Computed values

We ran r²SCAN on a Ga atom (bonded to 4 O; 3.70 Å from the defect) at an O vacancy (charge 0; the missing O was bonded to 2 Ga and 2 Zn; nearest metals Ga at 1.4 Å, Ga at 1.6 Å, Zn at 2.1 Å, Zn at 2.6 Å and Ga at 3.4 Å) in amorphous oxide of Ga and Zn in the atomic ratio 2:1 (remark: not checked against measurements; a learned potential made the glass; with the core hole its sign may differ) and found that its initial-state Ga 1s core-level shift (CLS) from the mean Ga binding energy in the defect-free film is 0.04 eV and its initial-state chemical shift of the Ga 1s XPS binding energy from the same atom's defect-free value is 0.10 eV.

We ran r²SCAN on a Ga atom (bonded to 4 O; 2.45 Å from the defect) at an O vacancy holding two H (charge +2; as one H on metal and a hydroxyl; the missing O was bonded to 2 In and 1 Ga; nearest metals Ga at 1.7 Å, In at 2.0 Å, In at 2.4 Å, Ga at 3.3 Å and Zn at 3.8 Å) in underdense amorphous InGaZnO4 of density 4.75 g/cm³ (remark: not checked against measurements; a learned potential made the glass; without the cell's charged background, about 0.2 eV higher per unit of positive charge; with the core hole its sign may differ) and found that its initial-state Ga 1s core-level shift (CLS) from the mean Ga binding energy in the defect-free film is 0.24 eV and its initial-state chemical shift of the Ga 1s XPS binding energy from the same atom's defect-free value is 0.46 eV.